Computed values

[hybrid DFT (HSE06)] intermetallic RuCo2Al3 in P4/mmm: DOS within ~0.4 eV of EF = 0.227 states/eV per atom
[r2SCAN+SOC] Rh2CuSi (rhodium copper silicide) in P4/mmm, He_i× defect, 32-atom simulation cell: DOS within ~0.4 eV of EF = 0.371 states/eV per atom
[DFT (LDA)] copper germanium sulfide (Cu2GeS3) in Imm2, C_S defect (next to 2 Cu and 2 Ge), 1 of 15 replaced: DOS within ~0.4 eV of EF = 0.299 states/eV per atom
[AM05] Rh2InSi (rhodium indium silicide) in P4/mmm, Si_In× defect, 32-atom simulation cell: DOS within ~0.4 eV of EF = 0.363 states/eV per atom
[DFT (r2SCAN)] Hf2CoSi2 (hafnium cobalt silicide) in C2/m, Bi_Si defect (next to 3 Co, 5 Hf and 1 Si), 1 of 12 replaced: DOS within ~0.4 eV of EF = 0.542 states/eV per atom
[vdW-DF3-opt1] SnPtS2Te2 in P3m1, Cl_S defect (site 1 of 2), 1 of 8 replaced: DOS within ~0.4 eV of EF = 0.397 states/eV per atom
[OFR2] InBPAs in Pmm2, neutral P-on-B antisite, 32-atom cell: DOS within ~0.4 eV of EF = 0.142 states/eV per atom
[DFT (r2SCAN)] BaInAuGe2 in I4mm, neutral Ge vacancy, 25-atom cell: DOS within ~0.4 eV of EF = 0.393 states/eV per atom
[HSE06+D3(BJ)] Hf3VS8 (hafnium vanadium sulfide) in P2/m: DOS within ~0.4 eV of EF = 0.027 states/eV per atom, degree of spin polarisation around EF = 62.70 %, maximum local spin moment = 1.070 μB
[BLYP] intermetallic ZrNbFe4 in F-43m: DOS within ~0.4 eV of EF = 1.187 states/eV per atom, degree of spin polarisation around EF = -13.19 %, maximum local spin moment = 1.533 μB
[DFT-PBEsol] AgAl7 in P4/mmm, neutral Al vacancy (site 4 of 4), 32-atom cell: DOS within ~0.4 eV of EF = 0.389 states/eV per atom
[HSE12s] Ca3Ta3WN8 in R-3m, O substituting for N (6-fold site), 1 in 16: DOS within ~0.4 eV of EF = 0.323 states/eV per atom
[DFT (r2SCAN)] tetragonal iron disilicide, Ca_Fe defect, 1 of 8 replaced (remark: doubtful): DOS within ~0.4 eV of EF = 0.297 states/eV per atom, degree of spin polarisation around EF = 40.06 %, net spin magnetic moment per cell = 4.41 μB, maximum local spin moment = 0.936 μB
[DFT-PBEsol] IrInO4 (iridium indium oxide) in P21/c: DOS within ~0.4 eV of EF = 0.528 states/eV per atom
[DFT (r2SCAN)] Si6C in R3m, neutral Si-on-C antisite (site 1 of 2), 42-atom cell: DOS within ~0.4 eV of EF = 0.057 states/eV per atom
[DFT (r2SCAN)] HfZrCN in P4mm, V_C× defect (next to 5 Hf and 1 Zr), 48-atom simulation cell: DOS within ~0.4 eV of EF = 0.243 states/eV per atom
[DFT (r2SCAN)] intermetallic AgCuGa in P-6m2, In_Ga defect, 1 of 12 replaced (remark: doubtful): DOS within ~0.4 eV of EF = 0.276 states/eV per atom
[hybrid DFT (HSE06)] A15 V3Pd in Pm-3n, Mo_V defect, with 8.33% molybdenum: DOS within ~0.4 eV of EF = 0.815 states/eV per atom
[DFT (r2SCAN)] CaCuO2 in P4/mmm, Se substituting for O, 1 in 16: DOS within ~0.4 eV of EF = 0.196 states/eV per atom
[hybrid DFT (HSE06)] La3AlO in Pm-3m, neutral La vacancy, 40-atom cell: DOS within ~0.4 eV of EF = 0.470 states/eV per atom
[HISS] Mg2IrAl3 in R-3m, Au substituting for Ir, 1 in 8: DOS within ~0.4 eV of EF = 0.286 states/eV per atom
[DFT (LDA)] Sn2Ge7C3 in Cm, V_Ge× defect (site 2 of 7), 48-atom simulation cell: DOS within ~0.4 eV of EF = 0.158 states/eV per atom
[DFT-PBEsol] ordered In1.5Al0.5NP in Pmm2, P_Al× defect, 32-atom simulation cell: DOS within ~0.4 eV of EF = 0.098 states/eV per atom
[DFT-PBEsol] Sc3N2 (scandium nitride) in P-3m1, C_N defect, 1 of 14 replaced: DOS within ~0.4 eV of EF = 0.358 states/eV per atom